Calculated properties

| Compound | Space group | Method | D(E_F) [per eV per atom] |
|---|---|---|---|
| La₂InBi₄ | P-4m2 | r2SCAN+rVV10 | 0.26 |